First-principles data

PBEsol predicts that the (110) anatase-type SnO₂ surface (d_slab = 7.1 Å) has a surface energy per unit area of 1.4 J/m².
LDA predicts that the (0001) surface of beta-Sn3N4 [P63/m] (6.9 Å film) (remark: doubtful: it includes the strain energy of another functional's geometry) has a surface energy per unit area of 1.5 J/m².
PBE predicts that the (110) rock-salt AlN surface (d_slab = 7.2 Å) has a surface energy per unit area of 3.4 J/m².
PET-OMat-S (machine-learned potential) gives the (100) TaWMo surface [Fmm2, orthorhombic] (d_slab = 7.9 Å) a surface energy per unit area of 3.4 J/m².
Experiment gives GaP (zinc-blende, F-43m) a surface energy of 1.9 J/m² ((110) face). r2SCAN predicts that the (0001) GaP surface [R3̄m, rhombohedral] (d_slab = 6.4 Å) has a surface energy per unit area of 0.9 J/m².
PET-MAD-S 1.6 (machine-learned potential) gives the (10-10) surface of Ta2NbC3 [P-3m1] (11.0 Å film) a surface energy per unit area of 3.6 J/m².
r2SCAN gives the (110) B1 NaI surface (d_slab = 11.3 Å) (remark: doubtful: it includes the strain energy of another functional's geometry) a surface energy per unit area of 0.2 J/m².
MACE-MPA-0 (machine-learned potential) gives the (001) TaW₂ surface [Fmmm, orthorhombic] (d_slab = 20.4 Å) a surface energy per unit area of 3.4 J/m².
PBEsol gives the (100) MnP-type NiSi surface [Pnma, orthorhombic] (d_slab = 5.2 Å) (remark: doubtful: it includes the strain energy of another functional's geometry) a surface energy per unit area of 2.4 J/m².
PET-OMat-S (machine-learned potential) gives the (010) Hf₂W₂N₅ surface [C2/m, monoclinic] (d_slab = 6.4 Å) a surface energy per unit area of 1.1 J/m².
LDA (VWN) predicts that the (001) FeB-type HfSi surface [Pnma, orthorhombic] (d_slab = 10.4 Å) (remark: doubtful: it includes the strain energy of another functional's geometry) has a surface energy per unit area of 2.7 J/m².
PBEsol gives the (010) Al₆As₂PSb₃ surface [Cm, monoclinic] (d_slab = 18.7 Å) a surface energy per unit area of 0.6 J/m².
PBE predicts that the (100) LaNi₂Ge₂ surface [I4/mmm, tetragonal] (d_slab = 8.3 Å) (remark: doubtful: it includes the strain energy of another functional's geometry) has a surface energy per unit area of 1.2 J/m².
PBE predicts that the (110) surface of zinc-blende GaBi [F-43m] (9.0 Å film) (remark: doubtful: it includes the strain energy of another functional's geometry) has a surface energy per unit area of 0.3 J/m².
In experiments on SiO2 (amorphous), the mean surface energy is 0.27 J/m² (surface enthalpy). PBE+D3(BJ) gives the (110) facet of stishovite (SiO₂) [P4₂/mnm, tetragonal] (d_slab = 11.9 Å) a surface energy per unit area of 1.6 J/m².
PET-OMat-S (machine-learned potential) predicts that the (010) Ti₃MoN₂ surface [Imm2, orthorhombic] (d_slab = 4.2 Å) has a surface energy per unit area of 1.8 J/m².
PET-OMAD-S (machine-learned potential) predicts that the (010) surface of Ga4PAs2Sb [Cm] (10.3 Å film) has a surface energy per unit area of 0.6 J/m².
PET-OMAD-S (machine-learned potential) gives the (010) ScVSiGe surface [Pmc2₁, orthorhombic] (d_slab = 5.1 Å) a surface energy per unit area of 1.8 J/m².
MACE-MPA-0 (machine-learned potential) gives the (110) FeCoPt₂ surface [Pmmm, orthorhombic] (d_slab = 8.7 Å) a surface energy per unit area of 1.8 J/m².
LDA gives the (001) Cu₂Ni₃Sn₂ surface [C2/m, monoclinic] (d_slab = 4.8 Å) (remark: doubtful: it includes the strain energy of another functional's geometry) a surface energy per unit area of 1.7 J/m².
PET-OMAD-S (machine-learned potential) gives the (112̄0) In₂PAs surface [R3m, rhombohedral] (d_slab = 6.4 Å) a surface energy per unit area of 0.6 J/m².
In experiments on Al2O3 (phase not stated), the mean surface energy is 0.905 J/m² (polycrystal). PBE+D3(BJ) predicts that the (001) θ-Al₂O₃ surface (d_slab = 21.9 Å) (remark: doubtful: it includes the strain energy of another functional's geometry) has a surface energy per unit area of 1.9 J/m².
PBE gives the (100) orthorhombic ZnSiN₂ surface (d_slab = 5.2 Å) (remark: doubtful: it includes the strain energy of another functional's geometry) a surface energy per unit area of 1.9 J/m².
PET-OMat-S (machine-learned potential) gives the (100) B₃Sb₂As surface [Imm2, orthorhombic] (d_slab = 5.4 Å) a surface energy per unit area of 1.2 J/m².